First-principles data

C54 TiGe2 [Fddd]
functional: r²SCAN
bulk elastic modulus: 122 GPa